Calculated properties

Within HSE06 + Boltzmann transport with a constant mean free path, Chevrel-phase Mo6TlSe8 (r2SCAN-optimized geometry) (remark: not checked against measurements) is found to have a [ρ(B) − ρ(0)]/ρ(0) (orbital, B ⊥ J, mean of three axes, Bλ = 100 T nm) of 1.5 %, a [ρ(B) − ρ(0)]/ρ(0) (orbital, B ⊥ J, mean of three axes, Bλ = 1000 T nm) of 40 %, an orbital Δρ/ρ (B ∥ I, three-axis average, Bℓ = 100 T nm) of 0.56 % and an orbital Δρ/ρ (B ∥ I, three-axis average, Bℓ = 1000 T nm) of 14 %.

Within rev-vdW-DF2, an adatom of As on free-standing monolayer arsenene (buckled honeycomb) is found to have a most stable charge state for EF at midgap of 0.00 e.

Pd4Sc5Si6 (#71) (r²SCAN geometry, a < b < c setting) was studied in r²SCAN + spin-orbit coupling, where its ρ₀λ product along a (constant mean free path approximation) equals 23.8 ×10⁻¹⁶ Ω m², its (ρ₀λ)_b, constant mean free path equals 42.7 ×10⁻¹⁶ Ω m², its ρ₀λ product along c (constant mean free path approximation) equals 63.5 ×10⁻¹⁶ Ω m² and its ρ0λ from the directionally averaged conductivity in the constant-mean-free-path approximation equals 36.9 ×10⁻¹⁶ Ω m².

Within CCSD(T)//ωB97X-D3(BJ), the gas-phase dissociative electron attachment e⁻ + AlF3(NCMe) → AlF2(NCMe) + F⁻ (NCMe: acetonitrile) (remark: not checked against measurements) is found to have a 0 K thermochemical threshold energy of 3.87 eV.

polar orthorhombic (Pca21) Hf0.5Zr0.5O2 with Si on 6.25% of the cation sites ((001) film at -2% biaxial strain, one quasi-random Hf15Zr15Si2O64 cell, uniform polarization reversal with the polar and spacer layers swapping roles) was studied in LDA (remark: not checked against measurements), where its ferroelectric switching barrier equals 31.9 meV per formula unit, its relative energy of the reversed state (initial state = 0, dopants not redistributed) equals -0.6 meV per formula unit and its switched charge density along c divided by two (Ps) equals 52.0 μC cm⁻².

Within PBEsol, tetragonal P42/nmc Hf0.5Zr0.5O2 with La substituting 6.25% of the cation sites and charge-compensating vacancies on 1.56% of the O sites (on a (111) polar-phase template at +3% epitaxial strain, in its own energetically favored orientation, one Hf15Zr15La2O63 quasirandom configuration) (remark: not checked against measurements; the tetragonal cell is distorted, and is tetragonal only on average) is found to have a pseudocubic lattice parameter, shortest axis of 5.167 angstrom, a pseudocubic lattice parameter bpc, with apc ≤ bpc ≤ cpc of 5.176 angstrom and a maximum pseudocubic lattice parameter of 5.219 angstrom.

An O atom (bonded to 1 In, 1 Ga and 1 Zn; 3.74 Å from the defect) at an O vacancy (charge +2; the missing O was bonded to 2 In, 1 Ga and 1 Zn; nearest metals Zn at 2.2 Å, In at 2.5 Å, In at 2.6 Å, Ga at 3.0 Å and Ga at 3.3 Å) in low-density amorphous InGaZnO4 (5.53 g/cm³) was studied in r²SCAN (remark: such values missed their lab check; a learned potential made the glass; includes a lasting rearrangement of the glass), where its ¹⁷O quadrupolar coupling constant C_Q equals 5.67 MHz and its quadrupolar asymmetry parameter ηQ equals 0.57.

An O atom (neighbours Ga at 2.03 Å (which has 5 O), In at 2.03 Å (4 O), In at 2.27 Å (5 O), In at 2.28 Å (5 O); 2.56 Å from the defect) at an O vacancy holding one H (charge +1; as H on metal; the missing O was bonded to 4 In; nearest metals In at 2.0 Å, In at 2.3 Å, In at 2.5 Å, In at 2.7 Å and In at 3.6 Å) in amorphous phase of In-Ga-Zn-O with 2:1:1 cation stoichiometry was studied in r²SCAN (remark: such values missed their lab check; a learned potential made the glass), where its ¹⁷O quadrupolar coupling constant C_Q equals -2.16 MHz and its quadrupolar asymmetry parameter ηQ equals 0.46.